Calculated properties

| formula | symmetry | method | theoretical bandgap energy [eV] |
|---|---|---|---|
| rhombohedral Cd₂PCl | R3m, #160 | PBEsol | 0.00 |